DFT results

Task: estimate the PET-OMat-S (machine-learned potential) result for HfZrTi4N6 (#156).
Answer: shear modulus (Hill average) 146.0 GPa, Young's modulus (Hill average) 367.7 GPa, elastic constant C11 434.3 GPa, elastic constant C12 147.7 GPa, elastic constant C13 175.7 GPa and elastic constant C33 424.0 GPa

Task: estimate the r²SCAN result for SnGeN2 (Ima2) (+0.5% biaxial strain in the (001) plane).
Answer: theoretical smallest direct gap 1.684 eV

Task: estimate the BLYP result for Hf2ZrNb2N5 (#160) (+3.6% uniaxial strain along [11-20]).
Answer: density of states within about 0.2 eV of the Fermi level 0.343 states/eV per atom

Q: What does rigid-ion Morse (force field) give for MgSiO3 (magnesium metasilicate) (#155)?
A: The elastic constant C44 is 46.14 GPa, the Poisson's ratio (Hill average) is 0.343, the longitudinal speed of sound in a polycrystal is 9.271 km/s, the transverse speed of sound in a polycrystal is 4.530 km/s and the elastic Debye temperature is 725.6 K.
In the lab, MgSiO3 (enstatite, Pbca) shows a Debye temperature of 719 K. In the lab, MgSiO3 (orthorhombic) shows a Poisson's ratio of 0.216 (single crystal, 298 K, Hill average from single-crystal elastic constants, Brillouin scattering) and a longitudinal speed of sound of 8.078 km/s (single crystal, 298 K, Hill average from single-crystal elastic constants, Brillouin scattering). In the lab, MgSiO3 (perovskite, Pnma) shows a transverse speed of sound of 6.69 km/s (298 K, isotropic average).